DFT-r2SCAN run on Co1 Cr1 Nb1 (Imma, orthorhombic) finished: ε″ (interband, 3 eV) = 23, ε″ (interband, 5 eV) = 11
DFT-r2SCAN run on Ba2Pt4CuAs3 (P-4m2) finished: ε″ (interband, 0.5 eV) = 34, ε″ (interband, 0.75 eV) = 20, ε″ (interband, 1 eV) = 16, ε″ (interband, 1.25 eV) = 13, ε″ (interband, 1.5 eV) = 14, ε″ (interband, 2 eV) = 13